Calculated properties

## Ti5Ga2P2 in Cmce
r2SCAN results
unscreened plasma energy of free electrons: 2.22 eV
least unscreened plasma energy over polarisations: 1.73 eV
lowest plasmon: 18.42 eV
sunlight absorbed by an opaque piece: 46 %
daylight through a 10 nm film: 25 %
width of hyperbolic range: 0.00 eV

## WCl5 (tungsten pentachloride) in C2/m, #12
r2SCAN+U+rVV10 results
energy above hull: 0.0 meV/atom
density: 3.93 g/cm³
experiment: density 3.88 g/cm³ (298 K)

## Sc5Pt3 in P6_3/mcm, #193
r2SCAN results
states at the Fermi level per eV per atom of its element (Sc 3d): 1.02
states at the Fermi level per eV per atom of its element (Pt 5d): 0.12

## C30H20Cu4N2O16 in P-1, #2
r2SCAN+rVV10 results
elastic constant (C11): 31.1 GPa
elastic constant (C12): 17.3 GPa
elastic constant (C13): 11.8 GPa
elastic constant (C22): 67.3 GPa
elastic constant (C23): 40.3 GPa
elastic constant (C33): 122 GPa

## ZnNb6Te8 in P-3, #147
r2SCAN results
absorption of a small sphere in water (400 to 700 nm): 10 μm²/μm³
absorption of a small sphere in water (700 to 1350 nm): 3.0 μm²/μm³

## Rb2KAt3 in P-3m1, #164
r2SCAN+rVV10 results
quadrupole coupling size (K): 0.330 MHz
highest NQR line (K): 0.165 MHz

## ZnTiWO6 in P-31c, #163
r2SCAN results
electrons per atom (filled shells, Zn 3d): 9.9
band centre from the valence band top (filled shells, Zn 3d): -4.06 eV
electrons per atom (filled shells, Ti 3d): 1.9
band centre from the valence band top (filled shells, Ti 3d): -3.18 eV
electrons per atom (filled shells, W 5d): 3.0
band centre from the valence band top (filled shells, W 5d): -4.33 eV

## V5Ga4 in I4/mmm, #139
r2SCAN results
mean Bader basin volume (V): 12.1 Å³
mean Bader basin volume (Ga): 16.4 Å³